compound  system  method  remark  log10 of the uptake rate on Mo(110) over that on Si3N4 (150 °C)  log10 of the uptake rate on Mo(110) over that on Si3N4 (250 °C)  log10 of the uptake rate on Mo(110) over that on Si3N4 (350 °C)
uncovered Mo(110) vs. NH$_2$/NH-terminated amorphous Si$_3$N$_4$ (4.3 and 4.3 per nm² respectively)  initial uptake of bis(cyclopentadienyl)dihydridomolybdenum with no inhibitor, precursor at 10 Pa  transition-state theory on optB88-vdW//r²SCAN+rVV10 (no better than guessing on published processes)  r2SCAN+rVV10 missed its lab check on sticking probabilities; first steps on ideal surfaces, not a film's selectivity; one patch of a glass that a learned potential made; the slab has a lower form; this approach missed its lab check on selectivity; uptake on Mo(110) may be too high  18.5  16.1  14.3